Computed values

Calculations on LaPdSn3 (#31) with r2SCAN yield a σ_abs/V for a small spherical nanoparticle in water at λ = 400–700 nm of 13 μm²/μm³ and a σ_abs/V for a small spherical nanoparticle in water at λ = 700–1350 nm of 3.4 μm²/μm³.

With r2SCAN, we obtain for Ag2MgZn10 (#69) a σ_abs/V for a small spherical nanoparticle in water at λ = 400–700 nm of 7.9 μm²/μm³ and a σ_abs/V for a small spherical nanoparticle in water at λ = 700–1350 nm of 1.9 μm²/μm³.